Formula; Space group; Case; Theory; Remark; Result
(NH4)2C4O4; C2/m; B on C's site; r2SCAN+rVV10, against HSE06's band edges; -; "depth of the defect's deepest level from the nearer band edge 1.77 eV; dopant acceptor level above the VBM 1.77 eV"
In2AlAs3; I-4m2; Ge on As's site; r2SCAN+rVV10, against HSE06's band edges; -; "depth of the defect's deepest level from the nearer band edge 0.24 eV; acceptor transition level relative to the valence band maximum 0.24 eV; classical capture barrier 1.64 eV; photon energy at the acceptor emission maximum 0.78 eV"
Bi2O3; P-421c; Cr on Bi's site; r2SCAN, against HSE06's band edges; -; depth of the defect's deepest level from the nearer band edge 0.95 eV
rhombohedral Ca2CuO2Br; R-3m, no. 166; sodium at the calcium position; r2SCAN, against HSE06's band edges; -; "depth of the defect's deepest level from the nearer band edge 1.16 eV; dopant acceptor level above the VBM 1.16 eV"
monoclinic Ag2HgGeSe3S; Cm, no. 8; interstitial hydrogen atom; a hydrogen-like model (on r2SCAN+rVV10's band mass); a hydrogen-like estimate; "depth of the defect's deepest level from the nearer band edge 0.01 eV; donor ionization energy 0.01 eV"
rhombohedral BAs; R-3m, no. 166; interstitial hydrogen atom; a hydrogen-like model (on r2SCAN+rVV10's band mass); a hydrogen-like estimate; "depth of the defect's deepest level from the nearer band edge 0.03 eV; donor ionization energy 0.03 eV"
Zn2Be8PoTe9; Cm; interstitial H; r2SCAN+rVV10, against HSE06's band edges; -; "depth of the defect's deepest level from the nearer band edge 0.45 eV; donor ionization energy 1.81 eV; acceptor transition level relative to the valence band maximum 0.45 eV; formation energy of interstitial H⁺ with the Fermi level at the valence band maximum 1.57 eV"
AlAs; -; germanium at the arsenic position; r2SCAN+rVV10, against HSE06's band edges; -; "depth of the defect's deepest level from the nearer band edge 0.63 eV; acceptor transition level relative to the valence band maximum 0.63 eV; classical capture barrier 1.11 eV; photon energy at the acceptor emission maximum 1.15 eV"
tetragonal MgCdSn2As4; I-4, no. 82; germanium at the arsenic position; r2SCAN+rVV10, against HSE06's band edges; -; "depth of the defect's deepest level from the nearer band edge 0.26 eV; acceptor transition level relative to the valence band maximum 0.26 eV; classical capture barrier 0.45 eV; photon energy at the acceptor emission maximum 0.46 eV"